* orthorhombic Ba7Y3S2 (Cmmm, orthorhombic): MS-B86bl (remark: doubtful: it includes the strain energy of another functional's geometry) E_form -0.38 eV/atom
* monoclinic SnBr2I2 (C2/c, monoclinic): r2SCAN meta-GGA electron band mass 0.92 m₀
* monoclinic Ru4Rh3Co (Pm, monoclinic), ε_biax = +0.8% in the (001) plane: GGA-PBEsol near-Fermi-level density of states (DOS, window half-width ≈ 0.2 eV) 1.121 states/eV per atom, DOS spin polarization near EF 6.03 %, maximum spin magnetic moment on a single atom 1.412 μB, strain energy Es 3.034 meV/atom, average in-plane normal stress (+ tensile, − compressive) 4.745 GPa
* trigonal ZrP2O6F2 (P-3m1, trigonal): MS0 theoretical lowest direct band-gap energy E_dir 4.821 eV
* hexagonal GeSb4Te7: SCAN+rVV10 average volume per atom 31.1 Å³/atom
* tetragonal YPd6Sb (P4/mmm, tetragonal): GGA-PBEsol wavenumber of the lowest-lying optical phonon at the Brillouin zone centre (negative if imaginary) 66.58 cm-1
* hexagonal Zr4SiCdC2 (P-6m2, hexagonal): GGA-PBEsol R at 589 nm 52.35 %, n(589 nm) 2.622, 589 nm extinction coefficient 2.982, n(193 nm) 1.733, 193 nm extinction coefficient 2.310
* orthorhombic Sr2Bi2S7 (Imma, orthorhombic): MS0 near-Fermi-level density of states (DOS, window half-width ≈ 0.4 eV) 0.253 states/eV per atom
* VOBr3 (Aem2): MS1 (remark: doubtful) electron band mass 3.35 m₀
* tetragonal AgGaTe2 (I4/mcm, tetragonal): PET-MAD-S 1.6 (machine-learned potential) E_form -0.15 eV/atom; vs lab value: AgGaTe2 (I-42d): formation enthalpy = -140.2 kJ/mol, or -0.3633 eV/atom
* tetragonal Au6NiBi (P4/mmm, tetragonal): GGA-PBEsol density 17.06 g/cc, average nearest-neighbor distance ⟨dNN⟩ 2.810 Å, lattice parameter a 4.186 Å, c 8.052 Å, average distance from the Au site to its 12 nearest neighbors 2.925 Å
* cubic Ti3Te (Pm-3n, cubic), uniaxial [001] strain of +1%: GGA-PBEsol near-Fermi-level density of states (DOS, window half-width ≈ 0.2 eV) 1.488 states/eV per atom, strain energy Es 1.047 meV/atom, σ_uniaxial (tensile > 0) 1.768 GPa
* MgBeMn2Te4 (Cm): GW (G₀W₀@r2SCAN) (remark: doubtful) theoretical energy band gap 2.79 eV
* tetragonal Na5InF8 (I-4, tetragonal): mTASK electron band mass 1.06 m₀
* RbLiSnF6 (P312): evGW@r2SCAN theoretical lowest direct band-gap energy E_dir 11.66 eV
* trigonal GaSiO3 (P-31m, trigonal): HSE06 hybrid DFT average volume per atom 11.4 Å³/atom